Computed values

gas-phase dissociative ionization e⁻ + tBuNHNH2 → (CH3)2CNHNH2 + CH3⁺ + 2 e⁻, parent molecule: tert-butylhydrazine; CCSD(T)//ωB97X-D3(BJ); thermochemical threshold at 0 K 13.29 eV
N2 adsorbed on Ru(0001) with a precoverage of 5.9 NH nm⁻², slab cell with a surface area of 1.02 nm²; rev-vdW-DF2 (remark: this method missed its lab check on clean surfaces); ΔE_ads (negative for stable adsorption) -0.84 eV; change in E_ads with respect to the pristine surface (positive = less strongly bound) -0.10 eV
wurtzite AlN(0001) film sandwiched between two Al(111) electrodes under short-circuit boundary conditions, 8 cation planes thick, fcc Al strained to fit the film, abrupt single-domain model, polarized from bottom to top, with one N moved from the film's outermost layer into the electrode at the top interface, one per 58 Å², neutral cell; LDA on r²SCAN+rVV10 geometries (remark: not checked against measurements; an electrode reconstructed); energy with that N displaced into the electrode, relative to leaving it in place 3.29 eV
Si4O5N2 in the amorphous state, reaction Si-O + NH3 → Si-NH2 + H-O of one molecule with one Si-O bond, attack on Si bonded to 2 O and 2 N, cleaving one 1.65 Å bond to O that bridges 2 Si at 91°, site chosen for low TS energy; PBE0-D3(BJ) on r²SCAN+rVV10 geometries (remark: a learned potential made the glass); calculated gamma-point energy gap of the simulation cell before exposure to the molecule 6.07 eV; calculated supercell band gap at Γ with the unreacted molecule nearby 5.96 eV; calculated transition-state band gap at Γ 6.05 eV; calculated Eg (supercell, Γ, product state) 6.16 eV
GaInO4Zn (space group R3m), Er_Ga, ordered structure, neutral charge state, defect concentration 1×10²⁰ cm⁻³; r²SCAN + T-matrix and Boltzmann transport (remark: this method missed its lab check; the real, disordered material conducts heat much less well); average inverse relaxation time for phonon-defect scattering at 0.5 THz (mass term only) 0.011 ns⁻¹; average inverse relaxation time for phonon-defect scattering at 1 THz (mass term only) 0.20 ns⁻¹; average inverse relaxation time for phonon-defect scattering at 1.5 THz (mass term only) 1.2 ns⁻¹; average inverse relaxation time for phonon-defect scattering at 2 THz (mass term only) 4.8 ns⁻¹; average inverse relaxation time for phonon-defect scattering at 3 THz (mass term only) 11 ns⁻¹; average inverse relaxation time for phonon-defect scattering at 4 THz (mass term only) 45 ns⁻¹
chromium–iridium neutral-atom pair in isolation, lowest-lying state found, unrestricted orbitals; scalar-relativistic r²SCAN (remark: spin-contaminated, so the true ground state's may differ); net number of unpaired spins at a separation of 2 Å 3
M-phase (P21/c) ZrO2 (010) film with 6 layers of metal ions and vacuum on both sides, both in-plane lattice parameters strained by -1.5%, bare faces; r²SCAN on r²SCAN+rVV10 geometries (remark: not checked against measurements); surface formation energy (mean of both faces, relative to the equally strained crystal) 1.37 J m-2; energy with respect to strain-free monoclinic bulk (P21/c) 389.3 meV per cation; energy of the equally strained parent crystal relative to the unstrained bulk monoclinic (P21/c) phase 18.6 meV per cation; size of the vacuum-level shift from one face to the other 0.00 eV
gaseous IrF(CO)3⁺, doublet, cation of: tricarbonylfluoroiridium; ωB97X-D3(BJ); q_Hirshfeld(Ir) 0.47 e; q_Hirshfeld(F) -0.24 e; least positive Hirshfeld partial charge among the CO ligands 0.20 e; most positive Hirshfeld fragment charge of any coordinated CO 0.29 e; Ir Hirshfeld spin population 0.93; F Hirshfeld spin population 0.05
the reaction Al(CH3CH(CH2)CH3)3(g) + Rh(acac)(CO)2(g) → RhAl(s) + CH3CCC(CH3)O(g) + 3 CH3C(CH2)CH3(g) + 2 CO(g) + H2(g) + H2O(g), acac: acetylacetonate; optB88-vdW//rev-vdW-DF2 (remark: this method missed its lab check, putting depositions too far uphill); reaction energy (electronic) 3.33 eV; thermodynamic driving force as ΔG of reaction at 200 °C, each gas at 1 bar -1.67 eV; thermodynamic driving force as ΔG of reaction at 300 °C, each gas at 1 bar -2.60 eV; thermodynamic driving force as ΔG of reaction at 400 °C, each gas at 1 bar -3.52 eV
one Sr atom on free-standing monolayer h-BN with a single B vacancy; rev-vdW-DF2 on r²SCAN+rVV10 geometries (remark: the same calculation in r2SCAN+rVV10 missed its lab check); E_bind at the most favourable binding site, free-atom reference, positive when bound 6.75 eV; penetration transition-state energy vs. free atom -2.26 eV; ΔE at the most stable site, relative to an adatom on the defect-free sheet -6.52 eV; relative energy of the pass-through transition state (zero: adatom on pristine sheet) -2.04 eV
In-Ga-Zn oxide (amorphous, 1:3:2 metal atomic ratio), O atom (neighbours Ga at 1.86 Å (which has 4 O), Ga at 1.94 Å (4 O), Zn at 2.17 Å (5 O), In at 2.20 Å (5 O)), defect-free quenched configuration #2, spectral broadening 1 eV, measured ZnO peak used as the energy calibration standard; r²SCAN with half a core hole (remark: such values missed their lab check; a learned potential made the glass); rising-edge energy at 0.25 Mb in the O K-edge absorption spectrum 532.86 eV; center of gravity of the O K-edge absorption from 528 to 548 eV 539.16 eV; E_peak (O K-edge XAS, peak 1 of 2) 535.7 eV; energy of the 2nd of 2 maxima in the oxygen K-edge X-ray absorption spectrum 538.0 eV
Co2Si2Zr (space group I4/mmm); r²SCAN + SOC + Boltzmann transport (remark: the same calculation in r2SCAN missed its lab check); electron-phonon resistivity at 295 K along [100] 17.6 μΩ-cm; electrical resistivity due to phonon scattering at 295 K, current along c 7.50 μΩ-cm; direction-averaged phonon-limited resistivity at 295 K 12.1 μΩ-cm
Al3Ir (space group P63/mmc); r²SCAN + SOC (remark: not checked against measurements; the lattice has imaginary phonons at 295 K in one or more functionals); ħ²ω_p² (Drude, E ∥ a) 10.0 eV²; squared Drude plasma frequency (ħω_p)² along c 12.2 eV²
vapor-phase ligand metathesis of TiI4 with Zn(C2H5)2 giving Ti(C2H5)I3 and Zn(C2H5)I; PBE0-D3(BJ)//ωB97X-D3(BJ) (remark: not checked against measurements; part of the path wasn't followed, so the barrier may be higher); enthalpy of the singlet transition state relative to the separated reactants at 298 K -10.5 kJ/mol
electron-induced loss of a singly charged fluorine cation from gas-phase MoH2F leaving neutral MoH2 and 2 free electrons; PBE0-D3(BJ)//ωB97X-D3(BJ) (remark: not checked against measurements); thermochemical threshold at 0 K 22.49 eV
interstitial O in amorphous In-Ga-Zn oxide (In:Ga:Zn = 2:1:3), at a site where it rests at charge 0 as a peroxide ion, with O bonded to In at 2.15 Å, In at 2.27 Å, and O bonded to Zn at 1.93 Å, Zn at 2.07 Å; DD-PBE0 (remark: a learned potential made the glass; not checked against measurements, and a related check on crystals missed; one site in one model); E_CBM - E(0/2-) 0.87 eV; E(0/2-) - E_VBM 1.94 eV
the reaction Ru(tmm)* → Ru* + tmm* on Al-terminated RuAl(100), tmm: trimethylenemethane; rev-vdW-DF2; length of the breaking Ru-C bond in the transition state 3.27 Å; magnitude of the imaginary frequency at the transition state in the rigid-slab approximation 75 cm-1; transition-state net Bader charge of the adsorbate -2.78 e; ZPE(TS) − ZPE(reactant state) -0.07 eV
wurtzite GaN containing 16.7 at.% lanthanum relative to total cations, Ga40La8N48 SQS (one configuration), (0001) film strained biaxially by -3%, homogeneous +P to -P or reverse switching through the layered hexagonal structure; r²SCAN (remark: not checked against measurements); ΔEsw (switching barrier) 439.6 meV per formula unit; energy of the polarization-reversed state with respect to the starting state, for a fixed dopant arrangement 11.5 meV per formula unit; switched charge density along c divided by two (Ps) 132.5 μC cm⁻²
cubic Sc2O3 (space group Ia-3), interstitial C, in the growth that favours it most, with chemical potentials relative to the elements of 0 eV for C; r²SCAN with HSE06 band edges (remark: a lower state may be missing; not checked against measurements); formation energy in the +3 charge state with the Fermi level at the valence band maximum -2.96 eV; formation energy in the +2 charge state with the Fermi level at the valence band maximum -0.82 eV; formation energy in the +1 charge state with the Fermi level at the valence band maximum 2.20 eV; formation energy in the 0 charge state with the Fermi level at the valence band maximum 5.85 eV; defect formation energy E^f for a mid-gap Fermi level 4.87 eV
gas-phase dissociative ionization e⁻ + SnCl4(NMe3) → SnCl4 + NMe3⁺ + 2 e⁻; B2GP-PLYP-D3(BJ)//ωB97X-D3(BJ) (remark: not checked against measurements); thermochemical threshold at 0 K 8.58 eV
wurtzite-type AlN(0001) capacitor with N-terminated NbN(111) electrodes at zero bias, tFE = 8 cation layers, NbN (rock salt) strained to the FE, abrupt interfaces, single domain; PBEsol with a finer k-mesh on r²SCAN+rVV10 geometries (remark: the same calculation in HSE06 missed its lab check; an electrode reconstructed); electron barrier height for polarization directed away from the interface 3.64 eV; Φn (P pointing toward the interface) 2.85 eV; hole barrier height for polarization directed away from the interface 0.55 eV; hole barrier height for polarization directed toward the interface 1.34 eV
clean C54-TiSi2(001), MoCl5 adsorbed on a full inhibitor layer of acetylacetone (enol) (bound by Hacac → C5H7O2* + H*; 2.6 per nm²), less one molecule per cell,, in-plane cell area 1.57 nm²; optB88-vdW//r²SCAN+rVV10 (remark: not checked against measurements; includes a rearrangement of the surface; the slab has a lower form); molecular ΔE_ads (negative for binding) -5.36 eV
NH2/NH-terminated amorphous Si3N4 (4.3 NH2/nm², 4.3 NH/nm²), reaction C2F3O2* + H* → CHF3 + CO2* at a full inhibitor layer of CF3COOH (bound by CF3COOH + NH2* → C2O2F3* + NH3; 3.4 per nm²), in-plane cell area 1.16 nm²; HSE06-D3(BJ)//r²SCAN+rVV10 (remark: r2SCAN+rVV10 missed its lab check on layers' densities and losses; its edge-sharing tetrahedra may be unusually reactive; one patch of a glass that a learned potential made; the slab has a lower form); reaction barrier 3.11 eV; energy of reaction to the adsorbed products -0.37 eV; energy change of reaction, with the gaseous product released from the surface 0.01 eV; energy cost of desorbing the volatile by-product 0.37 eV
In-Ga-Zn oxide (amorphous, 2:1:2 metal atomic ratio), O atom (bonded to 2 In and 1 Ga at 1.79 to 2.09 Å), quenched structure 4, no defects; HSE06 on r²SCAN geometries (remark: such values missed their lab check; a learned potential made the glass); NQCC C_Q for ¹⁷O 5.44 MHz
CaLiSn (space group P-6m2), DFT-r2SCAN optimised crystal structure; PBEsol + Boltzmann transport with a constant mean free path (remark: the same calculation in r2SCAN missed its lab check); single-band carrier concentration at 295 K from the absolute value of the mean RH 0.414 ×10²² cm⁻³; carrier Hall mobility normalised to a mean free path of 1 nm at 295 K 4.28 cm2/V·s
TS2 for aqueous Ge–O hydrolysis of Ge(OH)F2-OGe(OH)3 (GeO2 cluster model) by H2O, 3 further explicit waters, in pure water, associative path; at this point: Ge-O forms; ωB97M-V/SMD//B3LYP-D4; bond order (Wiberg) of the Ge–O linkage to the departing fragment 0.71; q_IAO(central Ge) 1.82 e; intrinsic atomic orbital (IAO) charge of the departing oxygen -0.94 e; Wiberg bond order (WBO) of the forming germanium–oxygen bond 0.04
bare Pnma-NiSi(010) (shortest cell edge along b), F atom (in CF2; bonded to C; one of 2 alike) of reacted CF3 (split into CF2 (on Si) and F (on Si)), surface concentration Γ = 0.89 nm⁻²; RPBE ΔSCF on r²SCAN+rVV10 geometries (remark: its lab check passed, but had no case like this; the thin slab distorts; the surface is metastable, as it has a lower form; other products may be lower); F 1s XPS peak position on a Fermi-referenced binding-energy scale calibrated with one measured line 685.91 eV
gaseous Be(OH)⁻, singlet, anion of: hydroxoberyllium; ωB97X-D3(BJ); harmonic frequency 1 of 3 (lowest to highest) 596 cm-1; harmonic frequency 2 of 3 (lowest to highest) 1032 cm-1; harmonic frequency 3 of 3 (lowest to highest) 3852 cm-1
cubic TeZn, Si_i; HSE06; r_min(Si–Zn), charge state q = +2 2.79 Å; r_min(Si–Zn), charge state q = 0 2.29 Å
amorphous In-Ga-Zn oxide (In:Ga:Zn = 1:4:1), In atom (bonded to 6 O at 2.14 to 2.27 Å), defect-free, quenched sample 1; LAK on r²SCAN geometries (remark: such values missed their lab check, which had only other elements; a learned potential made the glass); indium-115 quadrupolar coupling C_Q 92 MHz
3C-CSi, Be_C, charge state +4, off-site Be (interstitial–vacancy-like), free-carrier scattering neglected, defect concentration 1×10²⁰ cm⁻³, 300 K, RTA; PBEsol (partly with r²SCAN force constants) + T-matrix and Boltzmann transport (remark: the same calculation in r2SCAN missed its lab check on dopants that give free carriers; the defect's scattering is probably a little low; may not be converged in the phonon mesh; from a small supercell, whose images affect the defect strongly); 50% accumulation frequency of the lattice thermal conductivity 2.3 THz; phonon MFP at 50% thermal conductivity accumulation 1900 nm
loss of one H atom from adsorbed CH3CH(CH3)O to the Ni(111) surface, leaving CH3C(CH3)O* and H*; rev-vdW-DF2 (remark: this method missed its lab check); ETS − EIS, with the adsorbed reactant as initial state 0.86 eV